First-principles data

clean β-Ga2O3(010) surface, surface Ga atom (bonded to 3 O, and to Cl of the adsorbate; level with the adsorbate-free surface's top heavy atom; one of 3 alike) beside reacted SiH2Cl2 (split into SiH2 (on O) and 2 × Cl (on Ga)), coverage 0.73 per nm² | r²SCAN+rVV10 (remark: the surface is metastable, as it has a lower form; other products may be lower) | Ga-O bond length (min): 1.84 Å | maximum Ga–O bond length: 1.97 Å | Ga–Cl(ads) bond length: 2.14 Å